Simulation summary

HSE run on ordered Na0.25Li0.75CaTlSn (P-43m, no. 215) finished: ΔE_mix vs. F-43m NaCaTlSn and F-43m LiCaTlSn = 1.486 meV per atom
MS0 run on AlAu4Ba2Ge3 (P-4m2, no. 115), Ba_i^{×} defect, 30-atom supercell finished: D(E) averaged from about 0.4 eV below to about 0.4 eV above EF = 0.418 states/eV per atom